Simulation summary

[r²SCAN] Si4GeC2Sn (Pm), ordered, space group Pm, 57% unlike pairs: N(E) within ~0.4 eV of EF = 0.137 states/eV per atom
[WC] antifluorite Na2O (remark: doubtful: it includes the strain energy of another functional's geometry): energy relative to the P63/mmc phase = -146.9 meV/atom
[PET-OMat-S (machine-learned potential)] Ta6AgAl (Pm-3), (001) biaxial strain, ε = +1.5%: ΔE vs. the undeformed cell = 8.572 meV/atom, average in-plane normal stress (+ tensile, − compressive) = 4.978 GPa
[r²SCAN] Ru3Cu2NiAl6 (Cmmm), ε_[010] = -2.4%, uniaxial: longest Ru–neighbour distance in the first coordination sphere = 3.002 Å, average transverse strain = 0.600 %